Simulation summary

According to r²SCAN+rVV10 with HSE06 band edges, a F_Se center in Ag1 In3 P2 Se2 (P-4m2) (in the growth limit that most favours this defect) (remark: further charges may be stable) has a formation energy for EF in the middle of the band gap of 1.09 eV.

According to r2SCAN, a (101)-oriented Cu3 Eu1 O8 Pb2 Sr2 surface (P4/mmm) (terminated by 0.5 O (out of CuO2) over a half-occupied layer of Cu, CuO1.5 (out of CuO2) and O) has a mean of the two principal surface stresses (tension positive) of 1.0 N/m.